Simulation summary

r²SCAN gives antisite carbon on the silicon sublattice next to a boron-on-silicon substitution in 4H-SiC (4H polytype, charge 0, C1 symmetry, local vibrational mode: the 4th highest of 5 found about its light atoms, in a phonon gap) (remark: further local modes may be missing) a fraction of the mode's kinetic energy on one C atom 1.69 Å from the defect C (larger fraction of 2 such atoms) of 0.28, a proportion of the vibrational mode's kinetic energy localised on one carbon atom 1.68 Å from the defect's carbon of 0.24, a mode kinetic energy fraction on the defect C of 0.13 and a fraction of the mode's kinetic energy on a C atom 1.69 Å from the defect C (smaller fraction of 2 such atoms) of 0.07.
r²SCAN gives Li on Zn's site next to Si on Zn's site in wurtzite ZnO [P63mc] (charge +1, Cs symmetry, local vibrational mode: the 5th highest of 8 found about its light atoms, in a phonon gap) (remark: further local modes may be missing) a fraction of the mode's kinetic energy on one O atom 1.92 Å from the defect Li atom of 0.21, a fraction of the mode's kinetic energy on one O atom 1.93 Å from the defect Li atom of 0.20, a mode kinetic energy fraction on the defect Li of 0.13, a proportion of the vibrational mode's kinetic energy carried by an O neighbour 1.67 Å away from the Si of the defect (greater share of 2 such neighbours) of 0.04, a fractional contribution to the mode's kinetic energy from the smaller contributor of 2 oxygen atoms 1.67 Å from the defect's silicon of 0.04 and a fraction of the mode's kinetic energy on one O atom 1.64 Å from the defect Si atom of 0.03.
r²SCAN gives a nitrogen vacancy next to a boron-on-aluminum substitution in 2H-AlN (charge -1, C1 symmetry, local vibrational mode: the only one, mostly of atoms other than the defect's B, in a phonon gap) a proportion of the vibrational mode's kinetic energy carried by an N neighbour 1.54 Å away from the B of the defect (greater share of 2 such neighbours) of 0.32, a mode kinetic energy fraction on the defect B of 0.10, a fractional contribution to the mode's kinetic energy from the smaller contributor of 2 nitrogen atoms 1.54 Å from the defect's boron of 0.07, a fraction of the mode's kinetic energy on one Al atom 2.38 Å from the defect B atom of 0.06 and a fraction of the mode's kinetic energy on one Al atom 2.31 Å from the defect B atom of 0.02.
r²SCAN predicts that a hydrogen interstitial next to a cadmium-on-indium substitution in zinc-blende InP [F-43m] (charge 0, C3v symmetry, local vibrational mode: the highest of 3 found about its light atoms, mainly a stretch of P-H) has a mode kinetic energy fraction on the defect H of 0.97, a squared amplitude of the normalized mass-weighted eigenvector on a P atom 1.41 Å from the defect H of 0.03 and a displacement angle θ relative to ⟨111⟩ (defect H) of 0 degrees.
r²SCAN gives a scandium-on-gallium substitution next to a lithium-on-gallium substitution in wurtzite GaN (charge -2, Cs symmetry, local vibrational mode: the 9th highest of 9, in a phonon gap) a mode kinetic energy fraction on the defect Li of 0.37, a fraction of the mode's kinetic energy on one N atom 2.05 Å from the defect Li atom of 0.23, a fraction of the mode's kinetic energy on a nearby Ga atom of 0.07, a fraction of the mode's kinetic energy on one N atom 2.03 Å from the defect Li atom of 0.04, a fraction of the mode's kinetic energy on a nearby Sc atom of 0.03 and a vibration angle of the defect's Li atom with respect to the c-axis of 50 degrees.
r²SCAN predicts that an arsenic vacancy next to a beryllium-on-gallium substitution in cubic GaAs (charge +2, C3v symmetry, local vibrational mode: the 2nd highest of 2) has a mode kinetic energy fraction on the defect Be of 0.89, a kinetic energy distribution (KED) fraction for the most strongly contributing of 3 As atoms located 2.21 Å from the defect Be of 0.02, a fraction of the mode's kinetic energy on an As atom 2.21 Å from the defect's Be (2nd largest fraction among 3 such atoms) of 0.02, a proportion of the vibrational mode's kinetic energy carried by an As neighbour 2.21 Å away from the Be of the defect (3rd greatest share of 3 such neighbours) of 0.02 and a displacement angle θ relative to ⟨111⟩ (defect Be) of 0 degrees.
r²SCAN predicts that a native oxygen interstitial next to a native oxygen interstitial in hexagonal La2O3 (charge -2, at a 6-fold site of O, C1 symmetry, local vibrational mode: the 6th highest of 6, mostly of atoms other than the defect's O and O) (remark: may lie within the host's longitudinal optical band) has a fraction of the mode's kinetic energy on an O atom 2.66 Å from the defect O (larger fraction of 2 such atoms) of 0.24, a squared mass-weighted eigenvector weight on an O at 2.65 Å from the defect's O, largest of the 4 O atoms at that distance of 0.20, a share of the mode's kinetic energy on an O 2.65 Å from the defect's O, the 2nd highest in share of 4 such of 0.06, a kinetic energy distribution (KED) fraction of the mode for the defect O nearest La of 0.04, a share of the mode's kinetic energy on an O 2.65 Å from the defect's O, the 3rd highest in share of 4 such of 0.04 and an E_kin(atom)/E_kin(mode) for O at 2.66 Å from the defect O (smaller ratio of 2 such atoms) of 0.02.
r²SCAN gives interstitial F next to interstitial F in diamond-cubic Ge [Fd-3m] (at the measured lattice, charge 0, C2h symmetry, local vibrational mode: the 2nd highest of 4, shared by the defect's F and F) (remark: the cell may be too small) a modal KE fraction on the other defect F of 0.42, a kinetic energy distribution (KED) fraction for one of the two F atoms in the defect of 0.42, a fraction of the mode's kinetic energy on a Ge atom 1.96 Å from the defect's F atom (larger fraction of 2 such atoms) of 0.05, a fraction of the mode's kinetic energy on a Ge atom 1.96 Å from the defect's F atom (smaller fraction of 2 such atoms) of 0.05 and an angle between ⟨111⟩ and the displacement of the other of the two F atoms in the defect of 3 degrees.
r²SCAN gives Al on Zn's site next to Li on Zn's site in zinc-blende ZnSe [F-43m] (charge 0, Cs symmetry, local vibrational mode: the 2nd highest of 6) a mode kinetic energy fraction on the defect Li of 0.94, a fraction of the mode's kinetic energy on a Se atom 2.46 Å from the defect's Li atom (larger fraction of 2 such atoms) of 0.03, a fraction of the mode's kinetic energy on a Se atom 2.46 Å from the defect's Li atom (smaller fraction of 2 such atoms) of 0.03 and a displacement angle θ relative to ⟨110⟩ (defect Li) of 2 degrees.
r²SCAN gives a native oxygen interstitial next to a silicon-on-hafnium substitution in HfZrO4 [Pc] (polar orthorhombic phase, Hf and Zr in alternate (001) planes, charge +2, at a 4-fold site of O, C1 symmetry, local vibrational mode: the highest of 5, mainly a stretch of O-O) a normalised kinetic energy distribution (KED) weight in the mode for a neighbouring O atom 1.46 Å away from the defect's O of 0.55 and a kinetic-energy share of the mode on the defect's O lying closer to its nearest O neighbour of 0.41.
r²SCAN predicts that a hydrogen interstitial next to a tantalum-on-molybdenum substitution in 2H-MoS2 [P6_3/mmc] (2H polytype, at the measured lattice, charge 0, C2v symmetry, local vibrational mode: the 2nd highest of 4) has a mode kinetic energy fraction on the defect H of 0.99 and a vibration angle of the defect's H atom with respect to the c-axis of 90 degrees.
r²SCAN gives a silicon-on-hafnium substitution next to a silicon-on-hafnium substitution in monoclinic HfO2 [P2_1/c] (charge +1, C1 symmetry, local vibrational mode: the 2nd highest of 2, mainly a stretch of O-Si) a fraction of the mode's kinetic energy on one O atom 1.66 Å from the defect Si atom of 0.53, an E_kin(atom)/E_kin(mode) for the defect Si closer to its nearest O of 0.30, a fraction of the mode's kinetic energy on one O atom 1.67 Å from the defect Si atom of 0.03 and a fraction of the mode's kinetic energy on one O atom 1.71 Å from the defect Si atom of 0.02.
r²SCAN gives a silicon-on-aluminum substitution next to a silicon-on-aluminum substitution in cubic AlAs (charge 0, Cs symmetry, local vibrational mode: the 5th highest of 6 found about its light atoms, mostly of atoms other than the defect's Si and Si, in a phonon gap) (remark: the defect has a further local mode, which wasn't calculated) a proportion of the vibrational mode's kinetic energy carried by the defect Si with the larger separation from its closest As of 0.02.
r²SCAN predicts that interstitial O in MgO [Fm-3m] (charge -2, Td symmetry, local vibrational mode: the only one, 3-fold degenerate) has a mode kinetic energy fraction on the defect O of 0.63, a largest single-atom fractional contribution to the mode kinetic energy among the 4 Mg neighbors 1.83 Å away from the O of the defect of 0.04, a fraction of the mode's kinetic energy on a Mg atom 1.83 Å from the defect's O atom (2nd largest fraction among 4 such atoms) of 0.04, a fraction of the mode's kinetic energy on a Mg atom 1.83 Å from the defect's O atom (3rd largest fraction among 4 such atoms) of 0.04, a kinetic energy fraction of the mode localized on the 4th largest contributor of the 4 Mg neighbors at 1.83 Å from the defect O of 0.04 and a modal KE fraction (nearby O, maximum of 3 values) of 0.04.
r²SCAN predicts that an oxygen interstitial next to an oxygen interstitial in zinc-blende SiGe (an ordered alloy, charge 0, Cs symmetry, local vibrational mode: the highest of 7, mainly a stretch of Si-O) has a kinetic energy distribution (KED) fraction for one of the two O atoms in the defect of 0.70, a squared amplitude of the normalized mass-weighted eigenvector on a Si atom 1.61 Å from the defect O of 0.27 and an angle of the mode eigenvector to a ⟨111⟩ axis at one of the defect's two oxygen atoms of 20 degrees.